Computed values

Calculations on Cs2GeF6 in P-3m1 with r2SCAN meta-GGA yield a net magnetic moment of 0.00 μB per atom.